monoclinic Ir2RhAc4 in #12 by r²SCAN -> states at the Fermi level per eV per atom of its element (Ac 6d) 0.51, states at the Fermi level per eV per atom of its element (Ac 5f) 0.084, states at the Fermi level per eV per atom of its element (Rh 4d) 0.19, states at the Fermi level per eV per atom of its element (Ir 5d) 0.13
tetragonal CoMnCr2 in #99 by r²SCAN -> states at the Fermi level per eV per atom of its element (Cr 3d) 0.40, states at the Fermi level per eV per atom of its element (Mn 3d) 0.085, states at the Fermi level per eV per atom of its element (Co 3d) 0.41